Simulation summary

* CaBeO2 (space group P3121): r²SCAN shear elastic modulus 86 GPa, elastic modulus 216 GPa
* LaCo₄B (space group P6/mmm), (112̄3) face: r²SCAN specific surface energy 1.81 J/m^2